DFT results

Compound	Space group	System	Method	Result
Cs1 La2 Te3	P63/mmc	(10-10) facet	r2SCAN+rVV10	WF 2.5 eV
Gd1 S36 W17	P-6m2	-	r2SCAN+rVV10	net magnetic moment μ 0.0 Bohr magnetons per atom